Simulation summary

With PBE, we obtain for Ta2ZrCN2 (#8) an enthalpy of formation of -0.94 eV atom⁻¹. Calculations on delafossite AgCrO2 (R-3m) with PBEsol (remark: not the ground state) yield a highest spin moment of any atom of 2.853 μB. Calculations on FeCoB (#46) with PBE yield a net magnetic moment μ of 0.96 μB/atom. Calculations on CrTa2CN2 (Imm2) with MACE-MPA-0 (machine-learned potential) yield an enthalpy of formation of -0.72 eV atom⁻¹. Calculations on Ti2InN MAX phase with LDA yield a density of states within about 0.2 eV of the Fermi energy of 0.556 states/eV per atom. With PW91, we obtain for fluorite-type PtSn2 (Fm-3m) a density of states within about 0.2 eV of the Fermi energy of 0.357 states/eV per atom and a Fermi velocity averaged over the Fermi surface of 9.086 10⁵ m/s. With PBEsol, we obtain for TaNbO5 (#6) (biaxial ε∥ = +2%, (001) plane) a lattice parameter a of 3.917 angstrom, a b of 3.931 angstrom, a c-axis length of 6.721 angstrom, a crystal density of 5.932 g/cm^3, an average nearest-neighbor distance of 1.946 angstrom and a shortest O nearest-neighbour distance of 1.869 angstrom. With PBE, we obtain for V2MnCo3Ga2 (#224) a volume per atom of 11.9 Å3/atom.